First-principles data

Formula & Case & Functional & Remark & Mean Born effective charge Z*$_{aa}$ of Sr [e] & Average Z*$_{bb}$(Sr) [e] & Mean Z*$_{cc}$(Sr) [e] & Mean Born effective charge Z*$_{aa}$ of Bi [e] & Average Z*$_{bb}$(Bi) [e] & Mean Z*$_{cc}$(Bi) [e] \\
\hline
perovskite SrHfO3 with 1 Bi for Sr and 1 Li for Sr in 8 formula units & lowest arrangement found, stress-free, space group Pm, pseudocubic axes a ≤ b ≤ c & PBEsol on r²SCAN+rVV10 geometries & not checked against measurements & 2.44 & 2.57 & 2.58 & 4.28 & 3.77 & 4.60 \\